Computed values

Q: What does HISS give for the V_Si–F_i complex in zinc blende SiGe (an ordered alloy, net spin 1 μB at charge 0 and 2 μB at charge -1) (remark: the same atoms are lower as another defect; the spin is unsure; such values missed their lab check)?
A: The Eem^vert (e⁻ capture, initial q = 0) is 0.29 eV, the vertical excitation energy from the defect level to the CBM, initial charge state -1 is 0.70 eV, the photon energy of vertical emission on hole capture at charge -1, if radiative is 0.65 eV and the vertical photoionization energy for hole emission from charge state 0 is 1.06 eV.

Q: What does r2SCAN give for the point defect C_i in m-hafnium(IV) oxide (net spin 0 μB at charge +2 and 1 μB at charge +1) (remark: the host also self-traps holes; such energies were too low in their lab check)?
A: The photon energy of vertical emission on hole capture at charge +1, if radiative is 1.13 eV and the vertical photoionization energy for hole emission from charge state +2 is 3.98 eV.

Q: What does HSE06 give for the point defect Cr_Al in sapphire (aluminum(III) oxide) (net spin 1 μB at charge +2 and 2 μB at charge +1) (remark: such energies were too low in their lab check)?
A: The Eem^vert (e⁻ capture, initial q = +2) is 6.66 eV and the vertical photoionization energy for hole emission from charge state +2 is 1.45 eV.

Q: What does DD-r²SCAN give for the S_Si–H_i complex in Si (elemental silicon) (net spin 0 μB at charge +1 and 1 μB at charge 0) (remark: depends on the cell's size; such values missed their lab check)?
A: The Eem^vert (e⁻ capture, initial q = +1) is 0.08 eV, the vertical excitation energy from the defect level to the CBM, initial charge state 0 is 0.15 eV, the photon energy of vertical emission on hole capture at charge 0, if radiative is 1.00 eV and the vertical photoionization energy for hole emission from charge state +1 is 1.07 eV.